Simulation summary

formula; symmetry; system; theory; result
TbTeF; P213; U: 5, valence: 3; r2SCAN+U, with Tb³⁺ and U = 5 eV; "energy position of the topmost occupied 4f state from r²SCAN+U -3.6 eV; position of the lowest unoccupied 4f level (r2SCAN+U) 2.6 eV"
AuSi2As2P (110); Cmc21; -; r2SCAN meta-GGA; surface energy per unit area 0.47 J/m2
Al4As2S3; Pca21; -; r2SCAN+rVV10; "mass density 2.92 g/cm³; signed distance to the hull of all other phases (positive above) 31 meV/atom; cohesive energy 4.31 eV atom⁻¹"
AgGaGeSiP4; I-4; temperature: 300, grain: 50; r2SCAN meta-GGA; "phonon thermal conductivity κph in the direction where it is highest, from the Boltzmann equation with r2SCAN at 300 K 18.91 W/(m·K); isotopically pure average lattice thermal conductivity at 300 K (r2SCAN, BTE) 18.48 W/(m·K); fractional four-phonon contribution to the inverse lifetime of heat-carrying phonons at 300 K from Boltzmann transport theory at the r2SCAN level 8.4 %; phonon mean free path at 50% cumulative lattice thermal conductivity at 300 K (BTE, r2SCAN) 396.0 nm; a-axis lattice thermal conductivity at 300 K (r2SCAN, phonon BTE) 18.91 W/(m·K); lattice thermal conductivity along the b axis at 300 K (BTE, r2SCAN) 18.91 W/(m·K)"
BeSiP2; Pmc21; -; r2SCAN meta-GGA; "mass density 2.47 g/cm³; signed distance to the hull of all other phases (positive above) 16 meV/atom; cohesive energy 4.25 eV atom⁻¹"
K2InGaSn4; P21; -; strained cells' stresses (r2SCAN+rVV10); AMSET input longitudinal modulus 75 GPa
Sc3SbTe2; Immm; -; r2SCAN+rVV10; "mass density 5.62 g/cm³; signed distance to the hull of all other phases (positive above) 42 meV/atom; cohesive energy 4.68 eV atom⁻¹; electronic density of states at the Fermi level N(EF) 0.62 per eV per atom"
SrYNiO4; I4mm; -; r2SCAN meta-GGA; mean atomic volume 12.1 A^3/atom